DFT results

## AlTi₂C (P6₃/mmc, hexagonal), calcium diffusion by exchange with a vacancy, replacing aluminum, with an aluminum-site vacancy as its partner
RPBE on r2SCAN geometries results
remark: not checked against measurements; a structure wasn't relaxed in its final electronic state; activation energies built on it missed their lab check
migration energy in the (001) plane: 0.77 eV
highest saddle-point energy for solute jumps, relative to the most stable solute–vacancy pair: 0.42 eV

## H interstitial near the Ge(110) interface with GeO₂, Δz = 2.4 Å into Ge from interface 2, 2 Ge bonded in the +1 state, 1 Ge in the -1 state
TASK results
remark: one site in one model; the same calculation in HSE06 missed its lab check
thermodynamic transition level ε(+1/-1) relative to the Ge valence band maximum: 0.33 eV

## CHCHNH surface species on a NiAl(100) slab with aluminum termination
rev-vdW-DF2 results
shortest interfacial C–Al bond, adsorbate C to surface Al: 2.05 Å
shortest interfacial N–Al bond, adsorbate N to surface Al: 2.02 Å
C–H bond length in the adsorbate: 1.10 Å
length of the C–C bond in the adsorbed state: 1.38 Å
C–N bond length in the adsorbate: 1.40 Å
N–H bond length in the adsorbate: 1.03 Å

## ZrSi2 (Cmcm), S trapped at a vacancy of Zr, S next to 2 Si and 5 Zr, host Si displaced off the lattice sites, including the vacancy's formation, S taken from H2S with release of H2, removed Zr referred to the pure element
RPBE on rescaled r2SCAN geometries results
remark: not checked against measurements
heat of solution without zero-point correction: 4.67 eV
solution energy including r2SCAN zero-point energy: 4.58 eV

## H₂F₃⁻-induced splitting of the B–O bond in the borosilicate glass model BF₂-OSi(OH)₃ under aqueous conditions, associative attack at 1 molar etchant, with 3 more water molecules included explicitly
ωB97M-V/C-PCM//B3LYP-D4 results
remark: this method missed its lab check; the change with temperature is unreliable
log10(k_Eyring/s⁻¹) per bond at 80 °C with 1 mol/L etchant: 1.0

## •Ga≡As3 defect near the HfO₂/GaAs(110) interface, 1.0 Å into the GaAs from interface 2, the lower (110) face of GaAs against HfO2, total charge 0, reaction: Ga• + NH3 → Ga-NH2 + H
HSE06 + transition-state theory with a kT/h prefactor results
remark: one path at one site in one model; the released atom ends up bonded, not free; not checked against measurements
log10(k_reverse [s⁻¹]) at 125 °C, incl. ZPE: 1.2
log10(k_reverse [s⁻¹]) at 400 °C, incl. ZPE: 6.2

## amorphous InGaZnO₄ bearing 6.9 OH groups per square nanometer, surface O atom (bonded to H and Ga, and to Hf of the adsorbate; donating an H bond to O; 1.4 Å below the adsorbate-free surface's top heavy atom) beside the adsorbed product of the step O-Hf(NMe2)3* + H2O → O-Hf(NMe2)2(OH)* + HNMe2 (earlier: Hf(NMe2)4 binds at O-H and loses NMe2 as HNMe2), adsorbate coverage of 0.86 per nm²
PBEsol ΔSCF on r2SCAN+rVV10 geometries results
remark: its lab check passed, but had no case like this; one small patch, and a learned potential made the glass; the surface is metastable, as it has a lower form; the product may have lower forms
O 1s core ionization energy (relative to the vacuum level of the surface with no adsorbate, calibrated using one experimental peak): 535.97 eV
ΔBE(O 1s) vs. the substrate peak: 1.33 eV

## gas-phase dissociation Ti(NHtBu)(OMe)3 → Ti(OMe)3 + NHtBu
r2SCAN-D4//ωB97X-D3(BJ) results
remark: not checked against measurements
bond dissociation energy (BDE) at 0 K: 3.32 eV

## hafnium silicate (HfSiO₄) (I4₁/amd, tetragonal), Si(Hf)–Si(Hf) complex, lowest formation energy configuration for each q
HSEsol results
remark: not checked against measurements
lowest eigenvalue of the elastic dipole tensor in charge state 0 (positive for lattice expansion): -46.4 eV
P_2 (q = 0), elastic dipole tensor eigenvalue with P_1 ≤ P_2 ≤ P_3 (positive for expansion): -11.9 eV
elastic dipole tensor, max. principal value (q = 0, > 0 for expansion): 2.2 eV

## divanadium nitride (V₂N) (P3̄1m, trigonal), chromium diffusion by exchange with a vacancy, occupying the V lattice site, associated with a missing V atom
r²SCAN results
remark: not checked against measurements; activation energies built on it missed their lab check
migration energy in the (001) plane: 2.42 eV
E_m (3D), upper bound: 2.66 eV
highest saddle-point energy for solute jumps, relative to the most stable solute–vacancy pair: 2.29 eV

## α-gallium nitride, Sr(Ga), charge 0, spin 1/2, about Cs symmetry, nucleus: Sr with 5 N at 2.31 to 3.05 Å, part of the defect, 2.32 Å from the atom with the most spin
DD-PBE0 on HSE06 geometries results
remark: the isotropic part lacks core polarization
isotropic HFC of ⁸⁷Sr: 0.31 MHz
axial hyperfine constant b(⁸⁷Sr) (with A∥ = a + 2b): -13.5 MHz

## single Cr atom adsorbed on the pristine β-Mo₂N(001) surface
RPBE results
remark: the same calculation in r2SCAN+rVV10 missed its lab check on metal adatoms
adatom binding energy relative to the free atom (negative = bound): -1.971 eV

## F-43m CdTe host with sodium incorporated at 6.25% of the cadmium lattice positions (9.0×10²⁰ cm⁻³), ordered neutral dopants, r2SCAN+rVV10 lattice parameters of the pristine host, spin-orbit coupling neglected
r²SCAN results
remark: not checked against measurements
rms hole–impurity matrix element times supercell volume at momentum transfer 0.68 Å⁻¹, 0.19 eV from the band edge: 47 eV Å³

## amorphous Al₂O₃ film on bixbyite-phase In₂O₃(001), In atom (bonded to 5 O at 2.08 to 2.26 Å; 2.7 Å from the defect's centre; 0.8 Å into the bixbyite In2O3 from the interface) at an O vacancy with added F (charge +1; 1.4 Å into the amorphous Al2O3 from the interface) in a stack
r2SCAN ΔSCF on HSE06 geometries results
remark: atoms' shifts narrowly missed their lab check; one small model of the interface
In 3d chemical shift relative to the same atom in the absence of the defect: 0.64 eV

## ferroelectric orthorhombic hafnium oxide, C(O)–Sr(Hf) complex, lowest formation energy configuration for each q
HSE06 results
remark: the supercell may bias an open shell's anisotropy; a charge isn't stable at this strain; not checked against measurements
(0/-1) charge transition level above the VBM at +1.5% hydrostatic volume change: 3.339 eV
ε(0/-1) − E_VBM at +2% biaxial (001) strain: 3.262 eV
Fermi level above E_V at which the stable charge state changes between 0 and -1, at +1% strain under uniaxial stress along [100]: 3.353 eV

## amorphous gallium zinc oxide with an atomic Ga:Zn ratio of 2:1, O atom (bonded to 1 Ga and 2 Zn; 2.46 Å from the defect) at an O vacancy holding two H (charge +2; as one H on metal and a hydroxyl; the missing O was bonded to 2 Ga and 1 Zn; nearest metals Ga at 1.8 Å, Ga at 1.9 Å, Zn at 3.2 Å, Ga at 3.4 Å and Ga at 3.5 Å)
r²SCAN results
remark: such values missed their lab check; a learned potential made the glass
¹⁷O quadrupolar coupling constant C_Q: 4.73 MHz
η_Q: 0.21

## monoclinic zirconia (P2₁/c, monoclinic), Tc(Zr), spin-polarized, total moment 2 μB at charge state -3 and 1 μB at charge state -4, not the lowest-energy structure but a metastable one at charge state -3
r²SCAN results
remark: one charge is never the lowest (negative U); from an extrapolated curve; such values missed their lab check
Franck–Condon shift d_FC in charge state -4, from the geometry of charge state -3: 1.62 eV

## polar orthorhombic (Pca21) ZrO2 with Be on 3.12% of the cation sites and compensating vacancies on 1.56% of the O sites, clamped to the polar phase's (001) plane at 0% biaxial strain, in its own lowest orientation, one quasi-random Zr31BeO63 cell
PBEsol results
remark: not checked against measurements
shortest axis of the pseudocubic unit cell: 5.068 Å
median of the three pseudocubic lattice parameters: 5.069 Å
largest pseudocubic lattice parameter: 5.253 Å

## amorphous Ga2O3, Ga atom (bonded to 4 O; 3.11 Å from the defect) at an O vacancy (charge +2; the missing O was bonded to 4 Ga; nearest metals Ga at 2.1 Å, Ga at 2.1 Å, Ga at 2.3 Å, Ga at 2.4 Å and Ga at 3.1 Å)
HSE06 on r2SCAN geometries results
remark: such values missed their lab check; a learned potential made the glass
⁷¹Ga quadrupolar coupling constant C_Q: 23.0 MHz

## gas-phase protolysis Ta(N(CH3)2)5 + CH3CH(CH3)OH → Ta(CH3CH(CH3)O)(N(CH3)2)4 + HN(CH3)2
r2SCAN-D4//ωB97X-D3(BJ) results
remark: the same calculation in ωB97M-V missed its lab check on activation energies
enthalpy of the singlet transition state relative to the separated reactants at 298 K: -30.7 kJ mol⁻¹

## amorphous In-Ga-Zn-O (In:Ga:Zn = 3:1:1), O atom (bonded to 3 In and 1 Zn; 3.61 Å from the defect) at an O vacancy holding one H (charge +1; as H on metal; the missing O was bonded to 2 In, 1 Ga and 1 Zn; nearest metals Ga at 1.8 Å, Zn at 2.3 Å, In at 2.6 Å, In at 2.9 Å and In at 3.1 Å)
HSE06 on r2SCAN geometries results
remark: such values missed their lab check; a learned potential made the glass
¹⁷O quadrupolar coupling constant C_Q: 2.35 MHz

## reaction SiCl* + H* → HCl* + Si* on Ni/Si-terminated NiSi(010) (axes b < a < c)
rev-vdW-DF2 results
remark: not checked against measurements
ΔE of reaction with adsorbates at infinite separation: 1.57 eV

## CC(O)CC(CF₃)O adsorbed on the Al/Cu-terminated (101) surface of θ-CuAl₂
rev-vdW-DF2 results
shortest interfacial C–Al bond, adsorbate C to surface Al: 1.99 Å
shortest interfacial O–Al bond, adsorbate O to surface Al: 1.82 Å
shortest interfacial C–Cu bond, adsorbate C to surface Cu: 2.05 Å
largest C-C bond length inside the adsorbate: 1.53 Å
d_max(C-O) within the adsorbate: 1.33 Å
d_max(C-F) within the adsorbate: 1.36 Å

## CdMg₃Te₄ (P4̄3m, cubic), Sb(Te), ordered alloy
HSE06 results
nearest-neighbour Sb–Mg distance, charge state 0: 2.80 Å
antimony displacement from the lattice site in the 0 charge state: 0.06 Å